First-principles data

DFT (r2SCAN) run on beta-Si3N4, Hf_Si, in the q = 0 charge state (remark: such values missed their lab check) finished: ΔEB(N 1s) relative to the perfect crystal (initial state, mean of 2 atoms 2.0 Å from the defect centre, 3rd highest value among 3 kinds of site there) = -0.67 eV, nitrogen 1s initial-state chemical shift in binding energy, referenced to the perfect lattice, for the atom with the 2nd highest value among 3 distinct kinds lying 2.0 Å from the centre of the defect = -0.57 eV, nitrogen 1s initial-state core-level shift (CLS) in binding energy with respect to the pristine crystal, for the one atom with the highest value among 3 inequivalent types 2.0 Å from the center of the defect = -0.35 eV, initial-state N 1s core-level binding energy shift relative to the pristine crystal for an atom 2.8 Å from the defect center = 0.52 eV, initial-state ΔEB(Si 2p) w.r.t. perfect crystal (avg. of 2 atoms at r = 3.0 Å from defect center, lower-valued of 2 site types at this r) = -0.18 eV, initial-state ΔEB(Si 2p) w.r.t. perfect crystal (one atom at r = 3.0 Å from defect center, higher-valued of 2 site types at this r) = -0.05 eV
DFT (r2SCAN) run on sinoite (Si2N2O), nearest-neighbor B_Si–P_Si pair, in the q = 0 charge state (remark: such values missed their lab check) finished: initial-state N 1s core-level binding energy shift relative to the pristine crystal for an atom 3.9 Å from the defect center = -0.20 eV, initial-state Si 2p core-level binding energy shift relative to the pristine crystal for an atom 4.1 Å from the defect center = 0.21 eV
DFT (r2SCAN) run on wurtzite GaN (P63mc), S on N's site next to interstitial N, charge 0 (remark: such values missed their lab check) finished: initial-state chemical shift of the N 1s binding energy with respect to the defect-free host, averaged over 2 atoms located 3.9 Å from the center of the defect = -0.43 eV, initial-state N 1s core-level binding energy shift relative to the pristine crystal for an atom 4.8 Å from the defect center = 0.21 eV
DFT (r2SCAN) run on BN (F-43m, #216), C_N, in the q = -1 charge state (remark: such values missed their lab check) finished: initial-state chemical shift of the N 1s binding energy with respect to the defect-free host, averaged over 12 atoms located 2.6 Å from the center of the defect = -0.82 eV
DFT (r2SCAN) run on AlN, Ru_Al, in the q = +1 charge state (remark: such values missed their lab check) finished: initial-state chemical shift of the N 1s binding energy with respect to the defect-free host, averaged over 3 atoms located 1.9 Å from the center of the defect = 1.54 eV, initial-state N 1s core-level binding energy shift relative to the pristine crystal for an atom 2.1 Å from the defect center = 1.29 eV, initial-state N 1s core-level binding energy shift relative to the pristine crystal for an atom 2.8 Å from the defect center = 0.92 eV